Q: What does DFT-PBEsol give for Pb4Te3Se (Pm-3m) (remark: without LO-TO splitting)?
A: The highest Γ-point phonon frequency is 90 1/cm.

Q: What does MACE-MPA-0 (machine-learned potential) give for Ta2YLaO8 (P2, no. 3) (remark: without LO-TO splitting)?
A: The highest Γ-point phonon frequency is 763 1/cm.

Q: What does SevenNet-0 (machine-learned potential) give for Bi2ScLiO7 (C2, no. 5) (remark: without LO-TO splitting)?
A: The highest Γ-point phonon frequency is 604 1/cm.

Q: What does DFT-r2SCAN give for BiSn (I-4m2, no. 119) (+3.6% biaxial strain in the (100) plane) (remark: without LO-TO splitting)?
A: The highest Γ-point phonon frequency is 82 1/cm.